BiMoO4 [Pnc2] | r2SCAN+U | elastic tensor component C44 30.8 GPa | elastic tensor component C55 24.6 GPa | elastic tensor component C66 79.6 GPa
La2Ru2Ga3 [P-1] | DFT-r2SCAN | elastic tensor component C24 7.3 GPa | elastic tensor component C25 -8.0 GPa | elastic tensor component C26 0.1 GPa | elastic tensor component C34 18.0 GPa | elastic tensor component C35 -5.0 GPa | elastic tensor component C36 -4.3 GPa
PdCuGe [C2/m] | DFT-r2SCAN | elastic tensor component C46 -9.7 GPa
YSc6Te8 [Fm-3m] | r2SCAN+rVV10 | elastic tensor component C11 146 GPa | elastic tensor component C12 18.6 GPa | elastic tensor component C44 26.6 GPa
AgZn8Ga2 [C2/m] | DFT-r2SCAN | elastic tensor component C44 8.0 GPa | elastic tensor component C55 39.5 GPa | elastic tensor component C66 31.5 GPa | elastic tensor component C15 -8.8 GPa | elastic tensor component C25 1.7 GPa | elastic tensor component C35 -15.6 GPa
Rb2Zn5Sb4 [Cmcm] | r2SCAN+rVV10 | elastic tensor component C11 86.9 GPa | elastic tensor component C12 21.2 GPa | elastic tensor component C13 24.6 GPa | elastic tensor component C22 69.7 GPa | elastic tensor component C23 12.2 GPa | elastic tensor component C33 91.8 GPa
LaMgNiFeO6 [Pc] | r2SCAN+U | elastic tensor component C11 288 GPa | elastic tensor component C12 124 GPa | elastic tensor component C13 115 GPa | elastic tensor component C22 290 GPa | elastic tensor component C23 107 GPa | elastic tensor component C33 270 GPa
Ba2TaN3 [C2/c] | DFT-r2SCAN | elastic tensor component C11 124 GPa | elastic tensor component C12 36.8 GPa | elastic tensor component C13 32.5 GPa | elastic tensor component C22 122 GPa | elastic tensor component C23 48.0 GPa | elastic tensor component C33 126 GPa